Crystal  Symmetry  System  Method  Vacuum work function [eV]
CoMoAs (112)  Pnma, orthorhombic  -  r2SCAN  4.59
Rh5Ca2B4 (133)  Fmmm, orthorhombic  -  r2SCAN  3.87
PtV2C (10-10)  P63/mmc, hexagonal  -  r2SCAN  4.70
IrFe2 (001)  Cmcm, orthorhombic  -  r2SCAN  4.97
GaIr2SrSi (100)  P4/nmm, tetragonal  -  r2SCAN  3.74
BeRe2 (112)  I4/mcm, tetragonal  -  r2SCAN  4.57
Fe5ZrSi3 (10-10)  P63/m, hexagonal  -  r2SCAN  4.17
Rh3FeY2 (10-11)  P63/mmc, hexagonal  -  r2SCAN  3.13
C15 Ru2Th (331)  -  -  r2SCAN  3.48
CuPtLaGe2 (100)  P4/nmm, tetragonal  -  r2SCAN  4.09
Y4Ni2Zn3  Cmmm  (170) surface, no spin  r2SCAN  3.60
SrIr4B4  P42/n  (110) surface  r2SCAN  2.59